Formula & Symmetry & System & Theory & Result \\
\hline
CrFeIr2 & Pmm2 & - & r2SCAN & near-Fermi-level density of states (DOS, window half-width ≈ 0.4 eV) 0.915 states/eV per atom \\
orthorhombic BaPt₂CuAgAu & Cccm & 1/1 superlattice & PBEsol & near-Fermi-level density of states (DOS, window half-width ≈ 0.4 eV) 0.409 states/eV per atom; G_Hill 44.19 GPa; aggregate Young's modulus Y (VRH) 117.2 GPa; ω_max(Γ) of the simulation cell 213.9 cm⁻¹; isotropic Poisson ratio (VRH) 0.326; speed of sound (longitudinal, polycrystalline) 3.659 km/s \\
NbIr3 & P63/mmc & - & LAK & near-Fermi-level density of states (DOS, window half-width ≈ 0.4 eV) 0.354 states/eV per atom \\
tetragonal YScAu₂Cd₂ & P4/mmm & 1/1 superlattice & PBEsol & near-Fermi-level density of states (DOS, window half-width ≈ 0.4 eV) 0.452 states/eV per atom \\
orthorhombic Hf₂Ni₈AgHg & Pmn2₁ & 2/2 superlattice & mBEEF & near-Fermi-level density of states (DOS, window half-width ≈ 0.4 eV) 0.673 states/eV per atom \\
hexagonal ordered AlSb₀.₅As₀.₅ & P6̄m2 & 1/1 superlattice & r2SCAN & near-Fermi-level density of states (DOS, window half-width ≈ 0.4 eV) 0.316 states/eV per atom \\
Ti4GeC2P & P-6m2 & - & LAK & near-Fermi-level density of states (DOS, window half-width ≈ 0.4 eV) 0.371 states/eV per atom \\
hexagonal ordered AlAs₀.₅P₀.₅ & P6̄m2 & 1/1 superlattice & OFR2 & near-Fermi-level density of states (DOS, window half-width ≈ 0.4 eV) 0.214 states/eV per atom \\
tetragonal Hf₂Rh₃ & I4/mmm & - & TM & near-Fermi-level density of states (DOS, window half-width ≈ 0.4 eV) 0.633 states/eV per atom \\
hexagonal Sc₂Co₃Ir₃B₄ & P6/mmm & 1/1 superlattice & r2SCAN & near-Fermi-level density of states (DOS, window half-width ≈ 0.4 eV) 0.399 states/eV per atom; near-E_F spin polarization 18.35 %; maximum spin magnetic moment on a single atom 0.743 μB \\
Zr2Sn2S4Se3Te & P3m1 & 4 + 4 superlattice & rev-vdW-DF2 & near-Fermi-level density of states (DOS, window half-width ≈ 0.4 eV) 0.209 states/eV per atom \\
Pt2B & Pnnm & - & LDA & near-Fermi-level density of states (DOS, window half-width ≈ 0.4 eV) 0.321 states/eV per atom \\
hexagonal InSn & P6̄m2 & 3/3 superlattice & vdW-DF3-opt1 & near-Fermi-level density of states (DOS, window half-width ≈ 0.4 eV) 0.548 states/eV per atom \\
NbMoNi6 & P-6m2 & 1 + 1 superlattice & r2SCAN & near-Fermi-level density of states (DOS, window half-width ≈ 0.4 eV) 0.746 states/eV per atom \\
B2 NiGa & Pm-3m & - & HSE06 & near-Fermi-level density of states (DOS, window half-width ≈ 0.4 eV) 0.300 states/eV per atom \\
orthorhombic W₂IrPt & Pmm2 & 3/3 superlattice & r2SCAN & near-Fermi-level density of states (DOS, window half-width ≈ 0.4 eV) 0.504 states/eV per atom \\